DFT results

beta-trisilicon tetranitride (space group P6₃/m, hexagonal), As_Si, charge -2, spin 1/2, about C1 symmetry, nucleus: N with 2 Si at 1.71 Å and 1 As at 1.91 Å, 1.91 Å from the atom with the most spin by HSE06 hybrid DFT (remark: this charge is never the stable one) => nitrogen-14 hyperfine interaction tensor eigenvalue closest to zero -1.22 MHz, ¹⁴N principal hyperfine coupling constant (middle by magnitude) -1.71 MHz, principal ¹⁴N hyperfine coupling constant of largest magnitude 5.85 MHz, core-polarization contribution to the ¹⁴N isotropic hyperfine coupling constant -1.89 MHz